Calculated properties

Na3Hg2 [P42/mnm] / r²SCAN / shortest Hg–Hg bond length: 2.95 angstrom / closest Na–Hg contact distance: 3.12 angstrom
Pd<sub>2</sub>InSb [P-6m2, no. 187] / r²SCAN / reflectance at a wavelength of 450 nm: 58 % / reflectance at a wavelength of 550 nm: 58 % / reflectance at a wavelength of 633 nm: 53 % / reflectance at a wavelength of 650 nm: 52 %
Sc<sub>2</sub>ZnAl<sub>2</sub> [C2/m, no. 12] / r²SCAN / modulus of hydrostatic compression: 76.4 GPa
Mg<sub>14</sub>GaSb [P-6m2, no. 187] / r²SCAN / E<sub>f</sub>: -0.04 eV/atom
ZrCuZnSn [Pmmm, no. 47] / r²SCAN / electric field gradient (EFG) V<sub>zz</sub> at zirconium nuclei: -3.49 ×10²¹ V/m² / Zr-site field-gradient asymmetry parameter: 0.44 / abs(C<sub>Q</sub>) for Zr: 14.9 MHz / highest ν<sub>NQR</sub>(Zr): 4.31 MHz / electric field gradient (EFG) V<sub>zz</sub> at copper nuclei: 2.69 ×10²¹ V/m² / Cu-site field-gradient asymmetry parameter: 0.32
DyTiSi [P4/nmm, no. 129] / r²SCAN / atomic volume: 20.5 Å³/atom
Ni<sub>5</sub>AlP<sub>2</sub> [Immm, no. 71] / r²SCAN / closest Ni–P contact distance: 2.18 angstrom / closest Ni–Al contact distance: 2.52 angstrom
K<sub>2</sub>NaMoO<sub>3</sub>F<sub>3</sub> [P4<sub>2</sub>nm, no. 102] / r2SCAN shifted to the HSE06 gap / long-wavelength index of refraction: 1.72 / electronic dielectric constant: 2.96 / real refractive index (589 nm): 1.75 / static electronic birefringence: 0.024 / double refraction for 589 nm light: 0.030 / Abbe number: 29
Ca<sub>6</sub>Pt<sub>5</sub>Ag [Cmmm, no. 65] / r²SCAN / interband imaginary permittivity ε″ at 3 eV: 5.7 / interband imaginary permittivity ε″ at 5 eV: 4.2
Sr<sub>2</sub>Ir<sub>2</sub>GaSi [P4mm, no. 99] / r²SCAN / E<sub>f</sub>: -0.71 eV/atom
Sr<sub>8</sub>Au<sub>2</sub>N [C2/m, no. 12] / r2SCAN+rVV10 / ρλ figure of merit along the worst transport axis: 71.4 ×10⁻¹⁶ Ω m² / spin polarization P of the electric current: -4 %
La<sub>2</sub>Cl<sub>3</sub> [C2/m, no. 12] / r2SCAN+rVV10 / closest La–Cl contact distance: 2.85 angstrom
PdPt<sub>6</sub>Zn<sub>2</sub> [C2/m, no. 12] / r²SCAN / real part of the dielectric function at 633 nm: -12 / imaginary part of the dielectric constant at a wavelength of 633 nm: 19
La<sub>2</sub>FeIr<sub>3</sub>P<sub>4</sub> [P-4m2, no. 115] / r²SCAN / magnetic moment: 0.00 μ_B/atom
In<sub>2</sub>Se [P-3m1, no. 164] / r2SCAN+rVV10 (remark: metallic, and in good metals electrons carry most of the heat) / bulk/shear modulus ratio: 1.99 / speed of sound (longitudinal): 3.07 km s⁻¹ / transverse acoustic velocity: 1.68 km s⁻¹ / average speed of sound: 1.88 km s⁻¹ / characteristic Debye temperature Θ: 187 K / minimum lattice thermal conductivity: 0.40 W/(m K)
LaPtSb [P3m1, no. 156] / r2SCAN+rVV10 / DOS at E<sub>F</sub> with SOC: 0.40 per eV per atom